First-principles data

Formula, Symmetry, System, Method, Remark, Result
LiB, P63/mmc, -, DFT (LDA), doubtful, mean carrier speed at the Fermi energy 5.375 10⁵ m/s
BaIrLa₂, "R3̄m, No. 166", biaxially strained by +1% in the (0001) plane, DFT (r2SCAN), doubtful, mean carrier speed at the Fermi energy 3.080 10⁵ m/s
NbPt₃, "I4/mmm, No. 139", biaxially strained by -1.2% in the (001) plane, DFT (r2SCAN), -, mean carrier speed at the Fermi energy 5.082 10⁵ m/s; ΔE vs. the undeformed cell 4.969 meV per atom; mean in-plane stress (negative in compression) -4.327 GPa
Ge₂Ru, "P4/mmm, No. 123", constrained to the RuSi₂ lattice, WC, doubtful, mean carrier speed at the Fermi energy 3.814 10⁵ m/s